First-principles data

NiVLa$_2$O$_6$ (space group No. 148), ε$_{biax}$ = +0.5% in the (0001) plane
functional: PET-OMat-S (machine-learned potential)
remark: not the ground state
cell volume per atom: 12.3 Å³/atom

C$_3$H$_5$NTe$_2$ (space group No. 2), P = 1 GPa
functional: optB86b-vdW
computed energy gap: 1.79 eV

Al$_2$Te$_2$ClBr (space group No. 8)
functional: MS-PBEl
remark: doubtful: it includes the strain energy of another functional's geometry
formation energy per atom: -0.89 eV atom⁻¹

TaNbAs2P2 (space group Pm)
functional: SevenNet-l3i5 (machine-learned potential)
cell volume per atom: 17.0 Å³/atom